DFT results

Within r2SCAN+rVV10 with HSE06 band edges, tetragonal NbP (001) on a tetragonal ZnF₂ (100) substrate (remark: this method failed a lab check: a barrier's change between two metals on one substrate) is found to have an n-type Schottky barrier height of 1.91 eV and a p-type Schottky barrier height of 4.25 eV.